| Crystal | Symmetry | Method | Mean atomic volume [A^3/atom] |
|---|---|---|---|
| Rb<sub>2</sub>Be<sub>3</sub>S<sub>4</sub> | Ibam | r²SCAN | 20.0 |
| SrYIn<sub>6</sub> | P4/mmm | r²SCAN | 26.1 |
| Nb3C2 | P-3m1 | r²SCAN | 13.0 |
| CuZn<sub>2</sub>SbSe<sub>4</sub> | I-42m | r²SCAN+rVV10 | 24.6 |
| Rb<sub>2</sub>AlH<sub>5</sub> | P4/mmm | r²SCAN | 17.4 |
| MgNiRh | Imma | r²SCAN | 14.2 |
| Fe<sub>3</sub>Co<sub>5</sub> | Amm2 | r²SCAN | 11.3 |
| Ag<sub>4</sub>BiP<sub>10</sub> | R3m | r²SCAN | 20.9 |
| Ni<sub>2</sub>CrSe<sub>6</sub> | C2/m | r²SCAN+rVV10 | 19.9 |
| BaSr4Zn2 | Cmmm | r²SCAN | 42.3 |
| PdAuTe<sub>3</sub> | P2<sub>1</sub>/m | r²SCAN+rVV10 | 26.1 |
| Ba<sub>2</sub>CrF<sub>6</sub> | Cmce | r²SCAN+U | 15.7 |